* wurtzite AlN (P63mc), Mg on Al's site next to Y on Al's site, charge 0, spin 1/2, about Cs symmetry, nucleus: Al with 4 N at 1.85 to 1.88 Å, 1.87 Å from the atom with the most spin, mean of 2 alike: DD-PBE0 on HSE06 geometries (remark: the isotropic part lacks core polarization) a<sub>iso</sub>(²⁷Al) -26.1 MHz, b(²⁷Al) = (A<sub>∥</sub> − A<sub>iso</sub>)/2 0.78 MHz
* adsorbate-free wurtzite-type ZnO(10-10), C atom (in C6H18N3Zr; bonded to 3 H and N; one of 6 alike) of the adsorbed product of the step Zr(NMe2)4 → Zr(NMe2)3* + NMe2*, areal coverage of 0.75 per square nanometer: PBEsol ΔSCF on r2SCAN+rVV10 geometries (remark: not checked against measurements; the product may have lower forms) carbon 1s core-level binding-energy shift relative to gas-phase TDMAZ C bonded to 3 H and N, averaged over 8 atoms 0.32 eV
* Ga-Zn-O in the amorphous phase (Ga:Zn at. ratio 5:1), O atom (bonded to 3 Ga; 3.15 Å from the defect) at an O vacancy holding one H (charge +1; as H on metal; the missing O was bonded to 2 Ga and 1 Zn; nearest metals Ga at 2.0 Å, Ga at 2.0 Å, Zn at 2.6 Å, Ga at 3.1 Å and Ga at 3.3 Å): LAK on r2SCAN geometries (remark: such values missed their lab check; a learned potential made the glass) ¹⁷O C_Q 3.97 MHz
* defective α-AlF<sub>3</sub>(01-12) surface with one AlF<sub>3</sub> added as an ad-unit, reaction Al(OH)2* + F* + H2O(g) → Al(OH)3* + HF(g) at the added Al atom (originally bonded to 5 F), 1.92 nm² supercell: ωB97M-V//r2SCAN+rVV10 (remark: not checked against measurements; a state is an ion pair, not a neutral adsorbed molecule) reaction energy of the ligand uptake step 0.10 eV